Calculated properties

* free-standing (111) slab of monoclinic (P21/c) Hf0.5Zr0.5O2 with 5 cation layers, layered Hf/Zr ordering, 3 adsorbed HCl per face, 49 Å² surface cell: PBEsol on r²SCAN+rVV10 geometries (remark: not checked against measurements) γ_surf (mean of both faces, relative to the crystal and free HCl at 0 K) 0.01 J/m^2, energy measured from the monoclinic (P21/c) bulk and a reservoir of free HCl at 0 K 3.3 meV per cation, ΔE per adsorbed HCl with respect to the clean film (negative when adsorption is favored) -1.354 eV
* unsupported 6-cation-layer (010) slab cleaved from ferroelectric o-ZrO2 (Pca21), polar axis: c, surface substitution: O by NH, 1 per face, cell area: 27 Å²: one-shot HSE06 on r²SCAN+rVV10 orbitals and geometries (remark: not checked against measurements) γ_surf (mean of both faces, relative to the crystal and free NH3 and H2O at 0 K) 2.45 J/m^2, energy with respect to the bulk monoclinic (P21/c) phase and isolated NH3 and H2O molecules at 0 K 745.7 meV per cation, polymorph energy of the bulk from which the slab was cut, measured from the monoclinic (P21/c) bulk 62.4 meV per cation, E_sub per O replaced by NH (referenced to the clean slab, NH3 consumed, H2O formed, negative if favored) 1.174 eV
* a free-standing (111) film of 5 cation layers cut from polar orthorhombic (Pca21) HfO2, polar axis c, with 1 × (O replaced by N on the positive face and H⁺ added on the negative face) per 45 Å² cell: one-shot HSE06 on r²SCAN+rVV10 orbitals and geometries (remark: not checked against measurements) γ_surf (mean of both faces, relative to the crystal and free NH3 and H2O at 0 K) 1.46 J/m^2, energy with respect to the bulk monoclinic (P21/c) phase and isolated NH3 and H2O molecules at 0 K 481.4 meV per cation, polymorph energy of the bulk from which the slab was cut, measured from the monoclinic (P21/c) bulk 71.9 meV per cation, surface charge-pair formation energy E_f with respect to the clean film (per pair, NH3 in, H2O out, favorable if negative) 0.583 eV